With AM05, we obtain for trigonal VNbCN (P3m1) a DOS within ~0.2 eV of EF of 0.675 states/eV per atom and a mean Fermi velocity ⟨vF⟩ of 2.740 10⁵ m/s.
With PBEsol+D3, we obtain for a (110)-oriented film of K (approximately 11 Å thick, with Mg on the outermost K sites) a DOS within ~0.2 eV of EF of 0.907 states/eV per atom.